H2O adsorbed on the Ru(10-15) surface precovered with 8.9 × 10^14 O atoms/cm², 1.35 nm² surface supercell; rev-vdW-DF2 (remark: the layer rearranges into a higher form than its reference, and a lower one may exist; the search may have missed a lower arrangement of the layer); d(O_ads–Ru_surf), shortest: 2.17 Å; length of the longest O-H bond within the adsorbed species: 1.00 Å